DFT results

Q: What does HSE06//r2SCAN+rVV10 give for the reaction OH(surface) + 1/2 Cl2(g) → Cl(surface) + 1/2 O2(g) + 1/2 H2(g) on Si(111) with a full OH monolayer on the surface Si atoms, after 2.6 nm⁻² of the OH have been replaced by Cl (in-plane supercell area: 1.15 nm2) (remark: r2SCAN+rVV10 missed its lab check on metals)?
A: The mean reaction energy (from zero up to this coverage) is 1.48 eV.

Task: estimate the rev-vdW-DF2//r2SCAN+rVV10 result for the reaction H2O(g) → O(surface) + H2(g) on clean Rh(111) surface after uptake of 8.0 O atoms/nm² (in-plane supercell area: 0.75 nm2) (remark: r2SCAN+rVV10 missed its lab check; r2SCAN+rVV10's magnetism here may be an artefact).
Answer: mean reaction energy (from zero up to this coverage) 0.53 eV

Task: estimate the RPBE//r2SCAN+rVV10 result for the reaction O(surface) + H2S(g) → S(surface) + H2O(g) on initially bare α-Al2O3(1-102), after replacing 12.3 O per nm² by S (in-plane supercell area: 1.22 nm2) (remark: not checked against measurements; a rebuilt layer, which a real surface needn't reach).
Answer: mean reaction energy (from zero up to this coverage) 0.58 eV and mean reaction energy (from 8.2 per nm² up to this coverage) 0.90 eV

Q: What does RPBE//r2SCAN+rVV10 give for the reaction NH2(surface) + HCl(g) → Cl(surface) + NH3(g) on Cl-substituted GaN(0001) (1.0 NH$_{2}$ replaced per nm², top Ga initially 75% NH$_{2}$-capped and 25% NH$_{3}$-capped) (in-plane supercell area: 1.05 nm2) (remark: not checked against measurements; the polar slab has an unscreened field)?
A: The mean reaction energy (from zero up to this coverage) is -1.26 eV.

Task: estimate the r2SCAN+rVV10 result for the reaction N(surface) + O2(g) → 2 O(surface) + 1/2 N2(g) on initially bare c-TaN(100), with 5.2 N per nm² each exchanged for 2 O (in-plane supercell area: 0.77 nm2) (remark: not checked against measurements; a rebuilt layer, which a real surface needn't reach; the slab may be too thin; the starting surface has a lower form).
Answer: mean reaction energy (from zero up to this coverage) -7.41 eV

Q: What does RPBE//r2SCAN+rVV10 give for the reaction O(surface) + 2 HCl(g) → 2 Cl(surface) + H2O(g) on initially bare SrO-terminated tetragonal SrTiO$_{3}$(001) surface with 2 Cl in place of each of 5.0 O per nm² (in-plane supercell area: 1.21 nm2) (remark: not checked against measurements; a rebuilt layer, which a real surface needn't reach)?
A: The mean reaction energy (from zero up to this coverage) is -2.18 eV and the mean reaction energy (from 2.5 per nm² up to this coverage) is -1.49 eV.

Q: What does rev-vdW-DF2//r2SCAN+rVV10 give for the reaction Br(g) → Br(surface) on C54-TiSi$_{2}$(001), restructured from the clean surface, after adsorbing 0.6 Br per nm² (in-plane supercell area: 1.57 nm2) (remark: not checked against measurements; a rebuilt layer, which a real surface needn't reach)?
A: The mean reaction energy (from zero up to this coverage) is -3.51 eV.

Q: What does RPBE//r2SCAN+rVV10 give for the reaction 1/2 Cl2(g) → Cl(surface) on clean Pd(100) surface after uptake of 9.9 Cl atoms/nm² (in-plane supercell area: 1.21 nm2) (remark: r2SCAN+rVV10 missed its lab check; its electronic state is in doubt; r2SCAN+rVV10's magnetism here may be an artefact)?
A: The mean reaction energy (from zero up to this coverage) is -0.79 eV and the mean reaction energy (from 6.6 per nm² up to this coverage) is 0.02 eV.